SSn3 (space group Pmm2) was studied in r²SCAN+rVV10, where its ρ equals 6.07 g/cm^3, its energy above the convex hull of competing phases equals 106 meV per atom, its cohesive energy equals 3.49 eV atom⁻¹ and its total DOS at the Fermi energy equals 0.34 per eV per atom.

AlCu2InTe4 (space group I-4) was studied in strained cells' stresses (r²SCAN+rVV10), where its AMSET input longitudinal modulus equals 87 GPa.

Ag3Ba2In2 (space group Cmcm) was studied in DFT (r2SCAN), where its heat of formation equals -0.36 eV atom⁻¹.

Within DFT (r2SCAN), the (10-11) surface of Sc3Tc (space group P63/mmc) (remark: perhaps lowered by a distortion) is found to have a surface energy per unit area of 1.20 J/m2.